tetragonal ErTaIr6 (space group P4/mmm); r²SCAN (remark: 4f levels left out); computed energy gap: 0.00 eV
monolayer GeSe on In(101); r2SCAN+rVV10; rigid work of separation: 0.544 J m-2; interface distance d: 3.13 Å; contact work function: 3.93 eV; vacuum-level shift ΔE_vac upon sheet adsorption: 0.208 eV
orthorhombic LuB3 (space group Pbam); r²SCAN; volume: 11.2 Å3/atom
cubic KMgF3(100) on top of tetragonal Ba3TiS5(001); r2SCAN+rVV10 with HSE06 band edges; valence band lineup (film measured from the substrate): -6.07 eV; conduction band lineup (film measured from the substrate): 1.52 eV